Calculated properties

[phonons alone in r2SCAN, at 300 K] rhombohedral ordered Sc1.5Al0.5B2N in #166, spin-orbit: if heavy: phonon-limited resistivity at 300 K = 24.93 μΩ cm, mean free path of electrons at 300 K in r2SCAN, with any correction for spin-orbit coupling = 8.6 nm
[r2SCAN meta-GGA] trigonal ordered Rb1.5K0.5BaCu in #164: shear modulus = 2 GPa, Young's modulus = 6 GPa
[r2SCAN meta-GGA] triclinic BaGeO3 in #2: electronic permittivity by r2SCAN = 3.05
[r2SCAN+rVV10, from the Fermi surface] rhombohedral Ge5Te4I in #166: mean plasma frequency = 3.80 eV